| Compound | Symmetry | Theory | Remark | Mean carrier speed at the Fermi energy [10⁵ m/s] |
|---|---|---|---|---|
| tetragonal NiPt₂Os | P4/mmm, #123 | r²SCAN | doubtful | 3.533 |